DFT results

- Pb$_2$Cu(PO$_4$)$_2$ (P$\bar{1}$), temperature: 300: r2SCAN+U (remark: without scattering by spins) r2SCAN+U Boltzmann-transport lattice thermal conductivity κ$_l$ along the highest-κ direction at 300 K 1.81 W/m-K, average lattice thermal conductivity of the isotopically pure crystal at 300 K (BTE, r2SCAN+U) 1.33 W/m-K, r2SCAN+U phonon thermal conductivity in the a direction at 300 K from Boltzmann transport theory 1.31 W/m-K, r2SCAN+U phonon thermal conductivity in the b direction at 300 K from the Boltzmann transport equation 1.75 W/m-K, c-axis lattice thermal conductivity at 300 K from the Boltzmann transport equation with r2SCAN+U 1.11 W/m-K
- In$_3$VO$_6$ (Ia$\bar{3}$), temperature: 300: r2SCAN+U (remark: without scattering by spins) r2SCAN+U Boltzmann-transport lattice thermal conductivity κ$_l$ along the highest-κ direction at 300 K 2.06 W/m-K, average lattice thermal conductivity of the isotopically pure crystal at 300 K (BTE, r2SCAN+U) 2.08 W/m-K, r2SCAN+U phonon thermal conductivity in the a direction at 300 K from Boltzmann transport theory 2.06 W/m-K, r2SCAN+U phonon thermal conductivity in the b direction at 300 K from the Boltzmann transport equation 2.06 W/m-K, c-axis lattice thermal conductivity at 300 K from the Boltzmann transport equation with r2SCAN+U 2.06 W/m-K
- Cu$_2$MgSiO$_5$ (C2/m), temperature: 300: r2SCAN+U (remark: without scattering by spins) r2SCAN+U Boltzmann-transport lattice thermal conductivity κ$_l$ along the highest-κ direction at 300 K 10.28 W/m-K, average lattice thermal conductivity of the isotopically pure crystal at 300 K (BTE, r2SCAN+U) 6.56 W/m-K, r2SCAN+U phonon thermal conductivity in the a direction at 300 K from Boltzmann transport theory 6.69 W/m-K, r2SCAN+U phonon thermal conductivity in the b direction at 300 K from the Boltzmann transport equation 5.25 W/m-K, c-axis lattice thermal conductivity at 300 K from the Boltzmann transport equation with r2SCAN+U 10.00 W/m-K
- kagome-staircase nickel orthovanadate, temperature: 300: r2SCAN+U+rVV10 (remark: without scattering by spins) r2SCAN+U Boltzmann-transport lattice thermal conductivity κ$_l$ along the highest-κ direction at 300 K 15.20 W/m-K, average lattice thermal conductivity of the isotopically pure crystal at 300 K (BTE, r2SCAN+U) 14.03 W/m-K, r2SCAN+U phonon thermal conductivity in the a direction at 300 K from Boltzmann transport theory 14.71 W/m-K, r2SCAN+U phonon thermal conductivity in the b direction at 300 K from the Boltzmann transport equation 11.79 W/m-K, c-axis lattice thermal conductivity at 300 K from the Boltzmann transport equation with r2SCAN+U 15.20 W/m-K
- double perovskite Ba2NiMoO6 (Fm-3m), temperature: 300: r2SCAN+U (remark: without scattering by spins) r2SCAN+U Boltzmann-transport lattice thermal conductivity κ$_l$ along the highest-κ direction at 300 K 6.61 W/m-K, average lattice thermal conductivity of the isotopically pure crystal at 300 K (BTE, r2SCAN+U) 6.72 W/m-K, r2SCAN+U phonon thermal conductivity in the a direction at 300 K from Boltzmann transport theory 6.61 W/m-K, r2SCAN+U phonon thermal conductivity in the b direction at 300 K from the Boltzmann transport equation 6.61 W/m-K, c-axis lattice thermal conductivity at 300 K from the Boltzmann transport equation with r2SCAN+U 6.61 W/m-K
- ZnMnSnO$_4$ (P4$_1$22), temperature: 300: r2SCAN+U (remark: without scattering by spins) r2SCAN+U Boltzmann-transport lattice thermal conductivity κ$_l$ along the highest-κ direction at 300 K 12.26 W/m-K, average lattice thermal conductivity of the isotopically pure crystal at 300 K (BTE, r2SCAN+U) 12.15 W/m-K, r2SCAN+U phonon thermal conductivity in the a direction at 300 K from Boltzmann transport theory 11.90 W/m-K, r2SCAN+U phonon thermal conductivity in the b direction at 300 K from the Boltzmann transport equation 11.90 W/m-K, c-axis lattice thermal conductivity at 300 K from the Boltzmann transport equation with r2SCAN+U 12.26 W/m-K
- Ti2V(PO4)3 (Cmcm), temperature: 300: r2SCAN+U (remark: without scattering by spins) r2SCAN+U Boltzmann-transport lattice thermal conductivity κ$_l$ along the highest-κ direction at 300 K 18.92 W/m-K, average lattice thermal conductivity of the isotopically pure crystal at 300 K (BTE, r2SCAN+U) 15.01 W/m-K, r2SCAN+U phonon thermal conductivity in the a direction at 300 K from Boltzmann transport theory 18.92 W/m-K, r2SCAN+U phonon thermal conductivity in the b direction at 300 K from the Boltzmann transport equation 15.28 W/m-K, c-axis lattice thermal conductivity at 300 K from the Boltzmann transport equation with r2SCAN+U 10.62 W/m-K
- Cu4Mo5O17 (P-1): r2SCAN+U r2SCAN+U Boltzmann-transport lattice thermal conductivity κ$_l$ along the highest-κ direction at 300 K 1.33 W/m-K, MFP above which phonons contribute half of κ$_L$ at 300 K from the Boltzmann transport equation with r²SCAN+U 22.7 nm, four-phonon contribution to the total scattering rate of heat-carrying phonons at 300 K (BTE, r2SCAN+U) 15.2 %
- VB2O4 (P21/c), temperature: 300, grain: 50: r2SCAN+U+rVV10 (remark: without scattering by spins) r2SCAN+U Boltzmann-transport lattice thermal conductivity κ$_l$ along the highest-κ direction at 300 K 9.77 W/m-K, average lattice thermal conductivity of the isotopically pure crystal at 300 K (BTE, r2SCAN+U) 7.84 W/m-K, r2SCAN+U phonon thermal conductivity in the a direction at 300 K from Boltzmann transport theory 6.93 W/m-K, r2SCAN+U phonon thermal conductivity in the b direction at 300 K from the Boltzmann transport equation 9.77 W/m-K, c-axis lattice thermal conductivity at 300 K from the Boltzmann transport equation with r2SCAN+U 6.50 W/m-K
- Mn$_2$VO$_5$ (Pnma), temperature: 300: r2SCAN+U (remark: without scattering by spins) r2SCAN+U Boltzmann-transport lattice thermal conductivity κ$_l$ along the highest-κ direction at 300 K 3.09 W/m-K, average lattice thermal conductivity of the isotopically pure crystal at 300 K (BTE, r2SCAN+U) 2.48 W/m-K, r2SCAN+U phonon thermal conductivity in the a direction at 300 K from Boltzmann transport theory 2.30 W/m-K, r2SCAN+U phonon thermal conductivity in the b direction at 300 K from the Boltzmann transport equation 3.09 W/m-K, c-axis lattice thermal conductivity at 300 K from the Boltzmann transport equation with r2SCAN+U 2.04 W/m-K
- Ti$_2$VO$_4$ (C2/m), temperature: 300: r2SCAN+U (remark: without scattering by spins) r2SCAN+U Boltzmann-transport lattice thermal conductivity κ$_l$ along the highest-κ direction at 300 K 21.99 W/m-K, average lattice thermal conductivity of the isotopically pure crystal at 300 K (BTE, r2SCAN+U) 19.35 W/m-K, r2SCAN+U phonon thermal conductivity in the a direction at 300 K from Boltzmann transport theory 14.56 W/m-K, r2SCAN+U phonon thermal conductivity in the b direction at 300 K from the Boltzmann transport equation 20.94 W/m-K, c-axis lattice thermal conductivity at 300 K from the Boltzmann transport equation with r2SCAN+U 21.88 W/m-K